{"compound": "indium bismuth selenide (In2BiSe)", "space_group": "R-3m", "method": "DFT (r2SCAN)", "remark": "doubtful", "energy per atom referenced to the C2/m atomic arrangement [meV atom⁻¹]": 39.10}